crystal  space group  system  functional  remark  common logarithm of the equilibrium F-to-host atom ratio in solid solution at 100 °C  common logarithm of the equilibrium F-to-host atom ratio in solid solution at 400 °C  common logarithm of the equilibrium F-to-host atom ratio in solid solution at 800 °C
TaB2  P6/mmm  F_i center, HF and H2 partial pressures of 1 bar each, compound formation neglected  r²SCAN  not checked against measurements; the real crystal is probably full of vacancies, unlike this ideal one  -86.5  -50.1  -33.2
NbN  P-6m2  interstitial F, under 1 bar each of HF and H2, if no compound forms  r2SCAN+rVV10 on rescaled r2SCAN geometries  not checked against measurements  -47.9  -29.0  -20.2
Nb2N  P-31m  F_i center, HF and H2 partial pressures of 1 bar each, compound formation neglected  r²SCAN  not checked against measurements  -31.0  -19.5  -14.0
Ti5Si3  P63/mcm  F_i center, at 1 bar F2, assuming no compound formation  r2SCAN+rVV10 on rescaled r2SCAN geometries  not checked against measurements; beyond the dilute limit, so only a formal value  53.9  27.8  15.7
Ta2C  P-3m1  F_i center, at 1 bar F2, assuming no compound formation  PBEsol on rescaled r2SCAN geometries  not checked against measurements; beyond the dilute limit, so only a formal value  5.8  1.0  -1.2
Ti2AlC  P63/mmc  F_i center, HF and H2 partial pressures of 1 bar each, compound formation neglected  RPBE on rescaled r2SCAN geometries  not checked against measurements  -5.5  -5.1  -4.8
RuO2  P42/mnm  F_i center, at 1 bar F2, assuming no compound formation  r2SCAN+rVV10 on rescaled r2SCAN geometries  not checked against measurements; run without spin, though r2SCAN would give the crystal moments  -25.3  -15.8  -11.2